Calculated properties

Compound  System  Functional  Remark  C_Q(¹¹⁵In) [MHz]  ηQ
amorphous InGaZnO₄  In atom (bonded to 5 O; 2.67 Å from the defect) at an O vacancy (charge 0; the missing O was bonded to 2 In and 1 Ga; nearest metals Ga at 1.7 Å, In at 1.9 Å, In at 2.7 Å, In at 3.5 Å and In at 3.6 Å)  r²SCAN  such values missed their lab check, which had only other elements; a learned potential made the glass  -299  0.83